Computed values

a free-standing (-111) slab of monoclinic (P21/c) HfO$_2$ with 6 cation layers (2 substitutional La (Hf site, second cation layer) and 1 V_O per 44 Å² supercell, clean slab) was studied in r2SCAN on r2SCAN+rVV10 geometries (remark: not checked against measurements), where its E$_{sol}$ (from h-La$_2$O$_3$, releasing m-HfO$_2$) equals 0.877 eV per La and its ΔE$_{vac}$(doped) − ΔE$_{vac}$(undoped) with ΔE$_{vac}$ taken as dopant-side face minus far face equals -0.84 eV.
Within LC-ωPBE-D3(BJ)/SMD//B3LYP-D4, Si–N bond rupture upon HCl attack on the silicon nitride model compound Si(NH$_2$)$_2$F-NHSiH$_3$ in aqueous media (extra explicit H2O: 3, etchant: 1 mol/L, preassociated, mechanism: associative) (remark: this method missed its lab check; the change with temperature is unreliable; probably overstates the barrier, as another protonated group would leave first; ωB97M-V's Si-N barriers are far below those from measured etch rates) is found to have a log10 of the per-bond transition state theory rate in s⁻¹ at 80 °C with 1 M preformed etchant complex of -5.0.
A ruthenium interstitial defect (Ru$_\text{i}$) in monoclinic HfO$_2$ (total spin moment of 1 μB in the +1 charge state and 0 μB in the 0 charge state) was studied in HSE, where its E(0/+1) - E$_{VBM}$ equals 3.89 eV and its E$_{CBM}$ - E(0/+1) equals 1.83 eV.
the decomposition of adsorbed Al(acac)(CH$_3$CH(CH$_2$)CH$_3$)2 to adsorbed Al(CH$_3$CH(CH$_2$)CH$_3$)2 and adsorbed acetylacetonate on the Al/Ni-terminated (110) surface of NiAl (acac: acetylacetonate) was studied in r2SCAN+rVV10//rev-vdW-DF2 (remark: the same calculation in rev-vdW-DF2 missed its lab check; only an estimate, as no saddle converged), where its barrier height from the adsorbed reactant to the transition state equals 1.12 eV and its apparent activation barrier, referenced to the gas-phase reactant equals -0.33 eV.
Within transition-state theory on r2SCAN+rVV10, the reaction Ru(chd)(CO)3 → C9H7O3Ru* + H* (by C-H scission, on the surface's metal atoms; Ru(chd)(CO)3 = tricarbonyl(1,3-cyclohexadiene)ruthenium) at a full inhibitor layer of pyridine (bound by pyridine → C5H4N* + ½ H2; 4.5 per nm²) on clean TiN(100) surface (1.78 nm² supercell, gas pressure 10 Pa) (remark: not checked against measurements; from a constrained structure, not a true saddle; its electronic state is in doubt; with estimated vibrations) is found to have a log10 of the frequency factor for reaction of the adsorbed molecule in s⁻¹ at 250 °C of 12.3 and a log10(k/s⁻¹) from the adsorbed state at 250 °C of -21.0.
Within r2SCAN on r2SCAN+rVV10 geometries, an O atom (bonded to O, and to 2 Ru of the surface) of intact adsorbed O2 on pristine ruthenium (0001) substrate (adsorbed at an areal density of 0.99/nm²) (remark: at best metastable, as a reacted form is lower) is found to have a ground-state Bader charge of O of -0.48 e, a Q$_{Bader}$ of O (final state, incl. core-hole charge) of -0.39 e and a ΔN$_{Bader}$ of the adsorbate (core-hole state minus ground state, overestimates charge transfer) of 0.85.
Within harmonic transition-state theory on r2SCAN+rVV10//rev-vdW-DF2, the reaction H2* → 2 H* on Ru/Si-terminated CsCl-type RuSi(110) (remark: the same calculation in rev-vdW-DF2 missed its lab check on barriers) is found to have a log₁₀ of the forward rate constant k$_f$ (s⁻¹) at 200 °C of 12.7, a log₁₀ of the forward rate constant k$_f$ (s⁻¹) at 300 °C of 12.8, a log₁₀ of the forward rate constant k$_f$ (s⁻¹) at 400 °C of 12.8, a log10(k$_{rev}$/s⁻¹) at 300 °C, per site at unit coverages of 11.5 and a log10 of the reactive sticking probability at 300 °C of 0.0.
beryllium- and tin-codoped wurtzite AlN, with 25% and 25% of cation sites occupied, respectively (no applied stress, one SQS realization with cell contents Al$_{24}$Be$_{12}$Sn$_{12}$N$_{48}$) was studied in r²SCAN, where its longitudinal acoustic velocity along c (open circuit) equals 8.63 km/s.